{"formula": "Na₂ScH₅", "sg": "P4/mmm", "xc": "AM05", "average electron effective mass [m0]": 0.94}